Computed values

Formula  Space group  Method  Hg-site bond length averaged over the 3 nearest neighbours [Å]
HgC2Se2  Pc  GGA-PBEsol  2.539